Computed values

When the (010) surface of monoclinic Ca₃Pd₄Sn₂ (No. 12) (t_film = 4.5 Å) is calculated with DFT-r2SCAN, the mean distance to the nearest neighbour is 2.720 Å, the distance between the film's outermost nuclei is 2.825 Å and the shortest distance between two atoms is 2.623 Å.